| formula | case | theory | remark | result |
|---|---|---|---|---|
| α-cristobalite SiO2(101) with 4.9 OCH3 per nm² | B atom (in BCl2; bonded to 2 Cl, and to O of the surface) of reacted BCl3 (split into BCl2 (on O) and CH3Cl (with CH3 from the slab, with no bond to the surface)), coverage 0.61 per nm² | r2SCAN+rVV10 | other products may be lower | internuclear distance of the boron-chlorine bond 1.76 Å; interatomic distance of the B-O bond (adsorbate to substrate) 1.33 Å; vertical offset Δz from the highest non-H atom of the pre-adsorption surface 0.0 Å |
| amorphous HfO2 with 6.7 OH per nm² | O atom (bonded to S; accepting an H bond from O) of intact adsorbed SO2, coverage 0.84 per nm² | HSE06 ΔSCF on r2SCAN+rVV10 geometries | not checked against measurements; one small patch, and a learned potential made the glass | O 1s core-electron binding energy shift (ΔCEBE) relative to O bound to S in an isolated SO2 molecule -4.24 eV |